{"formula": "diamond cubic Si", "sg": "Fd-3m", "case": "Cu on Si's site", "measured": "Si (Fd-3m): defect level below the conduction band = 0.16 eV (for Cu, double acceptor, substitutional)", "xc": "HSE06", "ε(−/2−) − E_v [eV]": 1.02, "E_c − ε(−/2−) [eV]": 0.13}
{"formula": "YAl3C3", "sg": "P63/mmc", "xc": "HSE06 + spin-orbit coupling", "undoped Seebeck coefficient at 300 K [μV/K]": -99}